Computed values

ordered LiTa0.5Nb0.5O3 (space group No. 38) was studied in DFT-PBEsol, where its longest center-to-vertex distance in the Nb coordination polyhedron equals 1.976 Å. Within DFT-PBEsol, NbSi4Ti (space group No. 22) ((100) biaxial strain, ε = +1.5%) is found to have a longest center-to-vertex distance in the Nb coordination polyhedron of 2.835 Å and an out-of-plane strain ε⊥ for the (100) orientation of -0.516 %. C4Nb5TiW2 (space group No. 6) (-0.8% uniaxial strain parallel to [001]) was studied in DFT-PBEsol, where its longest center-to-vertex distance in the Nb coordination polyhedron equals 2.195 Å and its mean ε_trans equals 0.237 %. Within DFT-PBE, NbO4V (space group No. 65) ((100) biaxial strain, ε = +1%) is found to have a longest center-to-vertex distance in the Nb coordination polyhedron of 2.022 Å and an out-of-plane strain ε⊥ for the (100) orientation of -0.346 %. Within PBE+D3(BJ), Cl8NbSb (space group No. 12) (at 2 gigapascals) is found to have a longest center-to-vertex distance in the Nb coordination polyhedron of 2.515 Å and a relative volume change of -9.262 %. Within DFT-PBEsol, Al2NbRu3 (space group No. 65) is found to have a longest center-to-vertex distance in the Nb coordination polyhedron of 2.641 Å. LiNbO2S (space group No. 9) ((001) biaxial strain, ε = +1.5%) was studied in DFT-PBEsol, where its longest center-to-vertex distance in the Nb coordination polyhedron equals 2.186 Å and its out-of-plane strain ε⊥ for the (001) orientation equals -1.408 %. Within DFT-r2SCAN, Ta2NbWMo2 (space group Cmm2) (-1% biaxial strain in the (100) plane) is found to have a longest center-to-vertex distance in the Nb coordination polyhedron of 2.807 Å and an out-of-plane strain ε⊥ for the (100) orientation of 0.947 %. Within DFT-PBE, ordered Hf0.5Zr0.5NbO4 (space group No. 25) ((001) biaxial strain, ε = +0.75%) is found to have a longest center-to-vertex distance in the Nb coordination polyhedron of 2.051 Å and an out-of-plane strain ε⊥ for the (001) orientation of -0.392 %. Within PBE+D3(BJ), NbS2Cl2 (space group C2/m) (-3.6% uniaxial strain along [001]) is found to have a longest center-to-vertex distance in the Nb coordination polyhedron of 2.879 Å and a mean ε_trans of 0.637 %. ordered NbAs0.25P0.75 (space group No. 5) ((001) biaxial strain, ε = +0.5%) was studied in DFT-PBE, where its longest center-to-vertex distance in the Nb coordination polyhedron equals 2.605 Å and its out-of-plane strain ε⊥ for the (001) orientation equals -0.207 %. NbS4Te4W3 (space group No. 6) ((010) biaxial strain, ε = -2.4%) was studied in r2SCAN+D3(BJ), where its longest center-to-vertex distance in the Nb coordination polyhedron equals 2.412 Å and its out-of-plane strain ε⊥ for the (010) orientation equals 1.003 %. Within DFT-r2SCAN, C2NbSi (space group No. 6) ((001) biaxial strain, ε = +2.4%) is found to have a longest center-to-vertex distance in the Nb coordination polyhedron of 2.407 Å and an out-of-plane strain ε⊥ for the (001) orientation of -1.942 %. ordered AlTa0.5Nb0.5S4 (space group No. 5) ((001) biaxial strain, ε = +1.5%) was studied in DFT-PBEsol, where its longest center-to-vertex distance in the Nb coordination polyhedron equals 2.281 Å and its out-of-plane strain ε⊥ for the (001) orientation equals -0.921 %. AsNb4P5Ta2 (space group No. 44) ((001) biaxial strain, ε = +0.75%) was studied in DFT-PBEsol, where its longest center-to-vertex distance in the Nb coordination polyhedron equals 2.600 Å and its out-of-plane strain ε⊥ for the (001) orientation equals -0.764 %. NbW3 (space group No. 65) was studied in DFT-PBEsol, where its longest center-to-vertex distance in the Nb coordination polyhedron equals 2.795 Å. Within DFT-PBEsol, NbO5Ta (space group No. 6) ((001) biaxial strain, ε = +0.8%) is found to have a longest center-to-vertex distance in the Nb coordination polyhedron of 2.228 Å and an out-of-plane strain ε⊥ for the (001) orientation of -0.525 %. Within DFT-PBE, ordered Ta0.5Nb0.5P2 (space group No. 8) (+1.5% uniaxial strain parallel to [100]) is found to have a longest center-to-vertex distance in the Nb coordination polyhedron of 2.651 Å and a mean ε_trans of -0.293 %. Within DFT-PBEsol, NbO4Sb (space group No. 65) (at 12 gigapascals) is found to have a longest center-to-vertex distance in the Nb coordination polyhedron of 2.024 Å and a relative volume change of -6.813 %. NbO8RuV2 (space group No. 8) (+1.5% uniaxial strain parallel to [001]) was studied in DFT-PBEsol, where its longest center-to-vertex distance in the Nb coordination polyhedron equals 2.260 Å and its mean ε_trans equals -0.410 %. Co5NbRuTa (space group No. 25) (at 2.5 gigapascals) was studied in DFT-r2SCAN, where its longest center-to-vertex distance in the Nb coordination polyhedron equals 2.612 Å and its relative volume change equals -0.917 %. Within DFT-PBEsol, Ge2NbSi2W (space group No. 8) ((001) biaxial strain, ε = +2%) is found to have a longest center-to-vertex distance in the Nb coordination polyhedron of 2.829 Å and an out-of-plane strain ε⊥ for the (001) orientation of -1.213 %. Within DFT-PBEsol, NbO8Ti3 (space group No. 12) ((001) biaxial strain, ε = -1.2%) is found to have a longest center-to-vertex distance in the Nb coordination polyhedron of 2.001 Å and an out-of-plane strain ε⊥ for the (001) orientation of 1.535 %. Within DFT-PBEsol, VNbO5 (space group Pm) (+1.6% biaxial strain in the (001) plane) is found to have a longest center-to-vertex distance in the Nb coordination polyhedron of 2.101 Å and an out-of-plane strain ε⊥ for the (001) orientation of -0.350 %. Within DFT-PBE, Hf3Nb4 (space group No. 42) is found to have a longest center-to-vertex distance in the Nb coordination polyhedron of 3.474 Å. Within DFT-PBE, AsNbO10Ta2 (space group No. 6) (at 10 gigapascals) is found to have a longest center-to-vertex distance in the Nb coordination polyhedron of 2.221 Å and a relative volume change of -5.373 %. Within DFT-PBEsol, ordered Ta1.5Nb0.5O5 (space group No. 6) ((100) biaxial strain, ε = +3%) is found to have a longest center-to-vertex distance in the Nb coordination polyhedron of 2.289 Å and an out-of-plane strain ε⊥ for the (100) orientation of -2.070 %. NbSnO4 (space group Cmmm) was studied in DFT-PBEsol, where its longest center-to-vertex distance in the Nb coordination polyhedron equals 2.068 Å. Cu2KNbSe4 (space group No. 40) ((001) biaxial strain, ε = -1.6%) was studied in DFT-PBE, where its longest center-to-vertex distance in the Nb coordination polyhedron equals 2.472 Å and its out-of-plane strain ε⊥ for the (001) orientation equals 0.475 %. NbSi4Ti2Zr (space group No. 25) was studied in DFT-PBEsol, where its longest center-to-vertex distance in the Nb coordination polyhedron equals 2.905 Å. TiNb3Ru4 (space group Cmmm) (+1% uniaxial strain along [100]) was studied in DFT-PBE, where its longest center-to-vertex distance in the Nb coordination polyhedron equals 3.390 Å and its mean ε_trans equals -0.354 %. Nb3O8W (space group No. 71) (-1.5% uniaxial strain parallel to [010]) was studied in DFT-PBEsol, where its longest center-to-vertex distance in the Nb coordination polyhedron equals 2.078 Å and its mean ε_trans equals 0.343 %.